Computed values

As measured, CsTbZnSe3 (Cmcm) has a density of 5.493 g/cm³ (orthorhombic, 153 K, X-ray density from lattice parameters). r2SCAN+rVV10 gives CsTbZnSe3 (space group Cmcm, #63) a calculated density of 5.52 g/cm3 and a signed distance to the hull of all other phases (positive above) of -25 meV/atom.
r2SCAN+rVV10 gives Al2Si4O10(O2) (space group P-1, #2) a calculated density of 2.77 g/cm3, a signed distance to the hull of all other phases (positive above) of 82 meV/atom and an E_coh of 6.29 eV atom⁻¹.
DFT-r2SCAN gives Sc4Te3S2 (space group C2/m) a calculated density of 4.58 g/cm3, a signed distance to the hull of all other phases (positive above) of 84 meV/atom, an E_coh of 4.88 eV atom⁻¹ and a N(EF) of 0.48 per eV per atom.
r2SCAN+rVV10 gives ScPd2Au (space group Pmmn, #59) a calculated density of 11.61 g/cm3, a signed distance to the hull of all other phases (positive above) of 59 meV/atom, an E_coh of 5.04 eV atom⁻¹ and a N(EF) of 0.38 per eV per atom.
r2SCAN+rVV10 predicts that KAsSe2 (space group Cc, #9) has a calculated density of 3.73 g/cm3, a signed distance to the hull of all other phases (positive above) of -16 meV/atom and an E_coh of 3.06 eV atom⁻¹.
r2SCAN+rVV10 gives BaSn3S4 (space group Pm) a calculated density of 4.89 g/cm3, a signed distance to the hull of all other phases (positive above) of 43 meV/atom and an E_coh of 4.08 eV atom⁻¹.
DFT-r2SCAN gives MnAl2 (space group P4/mmm, #123) a calculated density of 3.67 g/cm3, a signed distance to the hull of all other phases (positive above) of 101 meV/atom, an E_coh of 3.63 eV atom⁻¹ and a N(EF) of 0.58 per eV per atom.
r2SCAN+rVV10 gives P2S7 (space group P21/c) a calculated density of 2.16 g/cm3, a signed distance to the hull of all other phases (positive above) of -10 meV/atom and an E_coh of 3.35 eV atom⁻¹.
When K2S3 (Cmc21) is measured, the density is 2.14 g/cm³. r2SCAN+rVV10 gives K2S3 (space group Cmc21, #36) a calculated density of 2.20 g/cm3, a signed distance to the hull of all other phases (positive above) of -34 meV/atom and an E_coh of 3.18 eV atom⁻¹.
DFT-r2SCAN predicts that Ga7Al(BF4)8 (space group I-42m, #121) has a calculated density of 2.71 g/cm3, a signed distance to the hull of all other phases (positive above) of 135 meV/atom and an E_coh of 4.66 eV atom⁻¹.
DFT-r2SCAN gives DyMg5Sb4 (space group P-3m1, #164) a calculated density of 4.81 g/cm3, a signed distance to the hull of all other phases (positive above) of 45 meV/atom and a N(EF) of 0.24 per eV per atom.
DFT-r2SCAN predicts that Y5Pd2Cd (space group I4/mcm, #140) has a calculated density of 6.14 g/cm3, a signed distance to the hull of all other phases (positive above) of 28 meV/atom, an E_coh of 4.29 eV atom⁻¹ and a N(EF) of 0.99 per eV per atom.
DFT-r2SCAN predicts that ZrNbGe (space group I4/mmm, #139) has a calculated density of 7.63 g/cm3, a signed distance to the hull of all other phases (positive above) of -62 meV/atom, an E_coh of 6.11 eV atom⁻¹ and a N(EF) of 0.45 per eV per atom.
DFT-r2SCAN predicts that V5Si (space group Cmmm) has a calculated density of 6.00 g/cm3, a signed distance to the hull of all other phases (positive above) of 69 meV/atom, an E_coh of 4.95 eV atom⁻¹ and a N(EF) of 0.79 per eV per atom.
DFT-r2SCAN predicts that Ti3Fe2Si3 (space group P63/mcm, #193) has a calculated density of 5.24 g/cm3, a signed distance to the hull of all other phases (positive above) of 73 meV/atom, an E_coh of 5.28 eV atom⁻¹ and a N(EF) of 0.69 per eV per atom.
r2SCAN+rVV10 gives Y2CI2 (space group P-3m1, #164) a calculated density of 5.46 g/cm3, a signed distance to the hull of all other phases (positive above) of -7 meV/atom and an E_coh of 5.07 eV atom⁻¹.
DFT-PBEsol gives ZnSiBiSb (space group R3m, #160) a calculated density of 6.11 g/cm3, a signed distance to the hull of all other phases (positive above) of 245 meV/atom and a N(EF) of 0.32 per eV per atom.
In the lab, ScAl3 (Pm-3m) shows a density of 3.032 g/cm³ (X-ray density). DFT-r2SCAN predicts that L12 ScAl3 (space group Pm-3m, #221) has a calculated density of 3.06 g/cm3, a signed distance to the hull of all other phases (positive above) of -83 meV/atom, an E_coh of 4.18 eV atom⁻¹ and a N(EF) of 0.30 per eV per atom.
Measurements on BaGa2GeSe6 (trigonal, R3) find a density of 5.201 g/cm³ (X-ray density). DFT-r2SCAN gives BaGa2GeSe6 (space group P1) a calculated density of 5.00 g/cm3, a signed distance to the hull of all other phases (positive above) of 6 meV/atom and an E_coh of 3.66 eV atom⁻¹.
r2SCAN+U+rVV10 predicts that NiWO4 (space group P2/c, #13) has a calculated density of 7.99 g/cm3 and a signed distance to the hull of all other phases (positive above) of -73 meV/atom.
r2SCAN+rVV10 gives Ag2CdGaSe4 (space group Pmn21, #31) a calculated density of 5.79 g/cm3, a signed distance to the hull of all other phases (positive above) of 65 meV/atom, an E_coh of 3.09 eV atom⁻¹ and a N(EF) of 0.52 per eV per atom.
r2SCAN+rVV10 gives Sc3BO6 (space group Cmc21, #36) a calculated density of 4.01 g/cm3, a signed distance to the hull of all other phases (positive above) of 47 meV/atom and an E_coh of 7.18 eV atom⁻¹.
DFT-r2SCAN predicts that SrMg2Bi2 (space group P-3m1) has a calculated density of 5.73 g/cm3, a signed distance to the hull of all other phases (positive above) of -107 meV/atom and an E_coh of 2.72 eV atom⁻¹.
DFT-r2SCAN predicts that ScSe2 (space group C2/m, #12) has a calculated density of 4.59 g/cm3, a signed distance to the hull of all other phases (positive above) of 58 meV/atom and an E_coh of 4.61 eV atom⁻¹.